{"compound": "a-InGaZnO (In:Ga:Zn = 3:1:2)", "system": "O atom (neighbours Ga at 1.83 Å (which has 5 O), In at 2.09 Å (5 O), In at 2.10 Å (5 O); 3.17 Å from the defect) at an O vacancy holding one H (charge +1; as H on metal; the missing O was bonded to 4 In; nearest metals In at 2.0 Å, In at 2.3 Å, In at 2.4 Å, In at 2.4 Å and In at 3.4 Å)", "method": "HSE06 on r2SCAN geometries", "remark": "such values missed their lab check; a learned potential made the glass; the structure isn't a minimum in HSE06; includes a lasting rearrangement of the glass", "C_Q(¹⁷O) [MHz]": 4.59, "EFG tensor asymmetry": 0.08}
{"compound": "InGaZnO4 with an amorphous structure", "system": "O atom (bonded to 1 In, 1 Ga and 2 Zn; 3.96 Å from the defect) at an O vacancy holding one H (charge +1; as H on metal; the missing O was bonded to 1 In, 1 Ga and 2 Zn; nearest metals Zn at 2.1 Å, Ga at 2.1 Å, In at 2.1 Å, Zn at 2.3 Å and Zn at 3.3 Å)", "method": "r²SCAN", "remark": "such values missed their lab check; a learned potential made the glass", "C_Q(¹⁷O) [MHz]": -2.41, "EFG tensor asymmetry": 0.76}
{"compound": "a-InGaZnO (In:Ga:Zn = 4:2:3)", "system": "O atom (bonded to 4 In; 3.72 Å from the defect) at interstitial H (charge -1; as a hydroxyl; nearest metals Ga at 2.4 Å, Zn at 2.5 Å, Ga at 2.8 Å, Ga at 2.9 Å and In at 3.0 Å)", "method": "LAK on r2SCAN geometries", "remark": "such values missed their lab check; a learned potential made the glass; it may ionize in a larger cell; metals trap two of the electrons, and in HSE06 such forms are almost never as stable as charge +1; includes a lasting rearrangement of the glass; the sign means little, as η is near 1", "C_Q(¹⁷O) [MHz]": -1.70}
{"compound": "non-crystalline In-Zn oxide of metal composition In:Zn = 1:1", "system": "O atom (bonded to 3 In and 1 Zn at 1.92 to 2.41 Å), quenched structure 4, no defects", "method": "r²SCAN", "remark": "such values missed their lab check; a learned potential made the glass", "C_Q(¹⁷O) [MHz]": 3.34, "EFG tensor asymmetry": 0.07}
{"compound": "a-InGaZnO (In:Ga:Zn = 10:1:1)", "system": "O atom (bonded to 4 In at 2.07 to 2.31 Å), quenched structure 1, no defects", "method": "r2SCAN with semicore states", "remark": "such values missed their lab check; a learned potential made the glass", "C_Q(¹⁷O) [MHz]": 2.35}
{"compound": "a-InGaZnO (In:Ga:Zn = 1:1:2)", "system": "O atom (bonded to 2 In and 2 Zn; 3.71 Å from the defect) at an O vacancy holding two H (charge +2; as one H on metal and a hydroxyl; the missing O was bonded to 1 In and 3 Zn; nearest metals Zn at 2.0 Å, Zn at 2.0 Å, In at 2.1 Å, Zn at 2.4 Å and Zn at 3.6 Å)", "method": "r²SCAN", "remark": "such values missed their lab check; a learned potential made the glass", "C_Q(¹⁷O) [MHz]": -3.24, "EFG tensor asymmetry": 0.50}
{"compound": "a-InGaZnO (In:Ga:Zn = 3:2:1)", "system": "O atom (bonded to 1 In, 1 Ga and 1 Zn at 1.80 to 2.11 Å) (the higher in coupling of 2 such), quenched structure 2, no defects", "method": "HSE06 on r2SCAN geometries", "remark": "such values missed their lab check; a learned potential made the glass", "C_Q(¹⁷O) [MHz]": 4.96}
{"compound": "amorphous Ga2O3", "system": "O atom (of a hydroxyl; neighbours Ga at 1.85 Å (which has 4 O), Ga at 1.94 Å (5 O); H at 0.969 Å; 0.97 Å from the defect) at interstitial H (charge -1; as a hydroxyl; nearest metals Ga at 2.4 Å, Ga at 2.4 Å, Ga at 2.8 Å, Ga at 3.0 Å and Ga at 3.3 Å)", "method": "r²SCAN", "remark": "such values missed their lab check; a learned potential made the glass; metals trap two of the electrons, and in HSE06 such forms are almost never as stable as charge +1; includes a lasting rearrangement of the glass; the sign means little, as η is near 1", "C_Q(¹⁷O) [MHz]": -7.06, "EFG tensor asymmetry": 0.93}